the gas-phase ligand exchange NiCp2 + AlH3 → NiHCp + AlH2Cp by PBE0-D3(BJ)//ωB97X-D3(BJ) (remark: not checked against measurements) → transition-state enthalpy at 298 K (relative to the separated reactants, triplet path, step 1 of 2) -8.1 kJ/mol
4-atom Bi nucleus on a Ta(110) substrate, adsorbed without reacting with the surface by RPBE (remark: the same calculation in r2SCAN+rVV10 missed its lab check) → energy of the heaped or upright form less the flat-lying form 4.38 eV
reaction CoCl(CO)₃(g) → Co(CO)₃(g) + Cl(g) by B2GP-PLYP-D3(BJ)//ωB97X-D3(BJ) (remark: not checked against measurements; a ground state's spin is unsure; spin-contaminated) → bond dissociation energy at 0 K 3.74 eV
atomic B on the ferromagnetic Co(0001) surface, B coverage 2.1 atoms/nm², lowest-energy site by RPBE on rescaled rev-vdW-DF2 geometries (remark: the same calculation in rev-vdW-DF2 missed its lab check on pure metals) → adsorption energy (B taken from gaseous BH3 minus 3/2 H2, negative if exothermic) -0.10 eV
amorphous Si₃N₄ surface bearing 4.3 fluorine atoms and 4.3 NH groups per square nanometer, etch step (*N)2SiF2 + COF2(g) → (*N)SiF3 + *N(COF) (COF2 breaking the Si-N back bond; once the site has reacted with 1 HF), site: Si, initial bonds: F 1.58 Å, F 1.58 Å, N 1.72 Å, N 1.74 Å, bond broken: 1.72 Å, cell area: 1.16 nm² by r²SCAN+rVV10 (remark: not checked against measurements; one patch of a glass that a learned potential made; one site of one small amorphous model; the surface is metastable, as it has a lower form) → adsorption energy before reaction (negative if bound) -0.47 eV, reaction energy (from the separated reactants to the product, at the best site found) -1.67 eV
HfO₂:La,Sc (antipolar Pbca, La = 3.12% of cations, Sc = 3.12% of cations, compensating V_O = 1.56% of O sites), zero stress, one Hf₃₀LaScO₆₃ special quasirandom structure (SQS) by r²SCAN+rVV10 → effective coordination number of O 3.4, mean bond length of O 2.132 Å
C DB with three Si nearest neighbours near the interface of SiO₂/4H-SiC, polar faces, 0.8 Å into the 4H-SiC from interface 2, the C face, (000-1), of 4H-SiC against SiO2, total charge +1, reaction: among the atoms of C-H + H on an anion, a step that breaks C-H and C-H and forms H-H by HISS (remark: one path at one site in one model; the same calculation in HSE06 missed its lab check) → reaction energy (final less initial state) 2.19 eV
borophosphosilicate glass (Si₂₈B₆P₄O₇₅, B:P:Si = 3:2:14), one triplet O2 molecule, lowest-energy site in one cell, centered 2.84 Å from the nearest atom of the pristine glass, shortest O–O contact 2.87 Å by PBE0-D3(BJ) on r²SCAN+rVV10 geometries (remark: not checked against measurements; the glass is a bond-switching model; the search can miss sites where the gas takes an electron or reacts) → solution energy (from the free gas, negative if bound) -0.14 eV
a free-standing (011) film of 8 cation layers cut from polar orthorhombic (Pca21) HfO2, polar axis c, at -3% biaxial strain, with 1 × (OH⁻ added on the positive face and H⁺ added on the negative face) per 35 Å² cell by r²SCAN+rVV10 (remark: not checked against measurements; it may have no barrier to the lower form; only metastable) → mean bond length of O bound to 2 cations (at the polarization's negative face) 2.04 Å, mean Bader charge of O bound to 2 cations (at the polarization's negative face) -1.30 e, mean bond length of O bound to 3 cations (at the polarization's negative face) 2.09 Å, mean Bader charge of O bound to 3 cations (at the polarization's negative face) -1.30 e, mean bond length of OH bound to 2 cations (at the polarization's negative face) 2.18 Å, mean Bader charge of OH bound to 2 cations (at the polarization's negative face) -0.71 e
amorphous mixed oxide of indium, gallium and zinc in the atomic proportions 2:2:1, O atom (bonded to 2 Ga and 1 Zn; 3.61 Å from the defect) at interstitial H (charge -1; as H on metal; nearest metals Zn at 1.6 Å, In at 2.3 Å, In at 2.6 Å, Ga at 3.4 Å and In at 3.6 Å) by DFT-r2SCAN (remark: not checked against measurements; a learned potential made the glass; usually not the lowest form at this charge; without the cell's charged background, about 0.2 eV higher per unit of positive charge; with the core hole its sign may differ) → initial-state O 1s binding-energy shift (relative to its element's mean in the defect-free film) -0.06 eV, initial-state O 1s binding-energy shift (relative to the same atom without the defect) 0.08 eV
Al (Fm-3m), free-standing 0.95 nm diameter [111] nanowire, 31 atoms per repeat, 300 K, current along the wire by RPBE on rescaled r²SCAN geometries (remark: not checked against measurements) → ballistic conductance (Fermi level shifted by -0.2 eV) 6.93 G₀, ballistic conductance (Fermi level shifted by -0.1 eV) 7.09 G₀, ballistic conductance (Fermi level shifted by +0.1 eV) 10.6 G₀, ballistic conductance (Fermi level shifted by +0.2 eV) 8.14 G₀
gas-phase DEA reaction WI₆ + e⁻ → WI₅ + I⁻ by PBE0-D3(BJ)//ωB97X-D3(BJ) (remark: not checked against measurements; the neutral has a lower form) → thermochemical threshold energy at 0 K -2.14 eV